| Crystal | Case | Method | Remark | Result |
|---|---|---|---|---|
| dissociative attachment of a free electron to B2(OH)4 (gas phase, products HOB(OH)B(O)OH⁻ and H) | parent molecule: tetrahydroxydiboron | PBE0-D3(BJ)//ωB97X-D3(BJ) | not checked against measurements | reaction threshold energy from thermochemistry at 0 K 1.59 eV |
| the gas-phase dissociation WO(NH2)⁻ → WO⁻ + NH2 | - | ωB97M-V//ωB97X-D3(BJ) | not checked against measurements; a ground state's spin is unsure | reaction energy for dissociation at 0 K 4.20 eV |